Calculated properties

| Crystal | Symmetry | System | Functional | non-dissociative H2 adsorption energy with the r2SCAN functional [eV] |
|---|---|---|---|---|
| YAM (Y4Al2O9) | - | (20-1) slab | r²SCAN | -0.25 |
| CoTh3Te2 | C2/m | (10-1) surface | r²SCAN | -0.30 |
| fergusonite LuTaO4(010) surface | C2/c, No. 15 | - | r²SCAN | -0.10 |
| ScIn(110) surface | P4/mmm, No. 123 | - | r²SCAN | -0.22 |
| ZrSnO4(100) surface | Cmmm, No. 65 | - | r²SCAN | -0.16 |
| Er4Sb3Se(100) surface | I4/mmm, No. 139 | - | r²SCAN | -0.21 |
| Sm3AgSiS7(10-10) surface | P63, No. 173 | - | r²SCAN | -0.18 |
| B4 ZnO(10-10) surface | - | - | r²SCAN | -0.14 |
| La6Ir3Zn | P21/m | (20-1) surface | r²SCAN | -0.09 |
| LiCaAu5(110) surface | I-4m2, No. 119 | - | r²SCAN | -0.11 |
| ordered Mg0.75Zn0.25Te(102) surface | I-42m, No. 121 | - | r²SCAN | -0.10 |
| BaZnBi2 | I4/mmm | (105) surface | r²SCAN | -0.15 |
| BaMg5Ag2(103) surface | Immm, No. 71 | - | r²SCAN | -0.06 |
| K2SnS2 | P21/c | (11-1) surface | r²SCAN | -0.07 |
| W3Fe3C | Fd-3m | (111) surface | r²SCAN | -0.50 |
| Ag2CrF8(100) surface | P21/c, No. 14 | - | r²SCAN | -0.06 |
| Y2Rh3Ge(01-12) surface | R-3m, No. 166 | - | r²SCAN | -0.20 |
| BaBi2Ta2O9(110) surface | Cmc21, No. 36 | - | r²SCAN | -0.11 |
| antipovite (Cu5O2(PO4)2) | - | (001) slab | r²SCAN | -0.12 |
| Ti6PtAu | Pm-3 | (100) surface | r²SCAN | -0.43 |
| SrCu2GeS4(10-11) surface | P3221, No. 154 | - | r²SCAN | -0.12 |
| Hf2Se3(001) surface | Cc, No. 9 | - | r²SCAN | -0.33 |
| CaGd2Ni2Sn7 | Cmmm | (010) surface | r²SCAN | -0.12 |
| InV3O9 | C2/c | (101) surface | r²SCAN | -0.16 |
| CrB-type YGe | Cmcm | (111) surface | r²SCAN | -0.22 |
| MgTi4N5(001) surface | I4/m, No. 87 | - | r²SCAN | -0.07 |
| Li2Sn2S3(20-1) surface | C2/m, No. 12 | - | r²SCAN | -0.09 |
| CuMg5O6(131) surface | C2/m, No. 12 | - | r²SCAN | -0.06 |
| scheelite-type ZrGeO4(101) surface | - | - | r²SCAN | -0.21 |
| SrMg9Al3(010) surface | C2/m, No. 12 | - | r²SCAN | -0.08 |
| YZr4N4 | C2/m | (31-2) surface | r²SCAN | -0.16 |
| HfCoGa(11-21) surface | P-62m, No. 189 | - | r²SCAN | -0.26 |